{"formula": "ThTiO4", "sg": "I41/a", "xc": "HSE06 hybrid DFT", "net magnetization [μB/atom]": 0.00}
{"formula": "Zn2PbSiP4", "sg": "I-4, no. 82", "xc": "HSE06 hybrid DFT", "aa component of the lattice thermal conductivity tensor at room temperature (phonon Boltzmann equation, DFT-HSE06) [W/m·K]": 19.66, "phononic thermal conductivity κph parallel to the crystallographic b axis at room temperature from the BTE at the HSE06 level [W/m·K]": 19.66, "HSE06 lattice thermal conductivity κ_lat in the c direction at room temperature from the phonon Boltzmann equation [W/m·K]": 16.79, "HSE06 BTE mean free path Λ50 at 50% thermal conductivity accumulation at room temperature [nm]": 430.9, "isotropic average of κl at room temperature in the absence of isotopic disorder (HSE06 Boltzmann transport calculation) [W/m·K]": 19.10, "Γ_4ph/Γ_total of heat-carrying modes (300 K, BTE, HSE06) [%]": 8.6}
{"formula": "trirutile cobalt tantalate", "xc": "r2SCAN meta-GGA", "K0 [GPa]": 207}
{"formula": "KCuSe2", "sg": "P4/mbm, no. 127", "case": "ISPIN = 1", "xc": "rev-vdW-DF2", "E_f [eV/atom]": -0.56}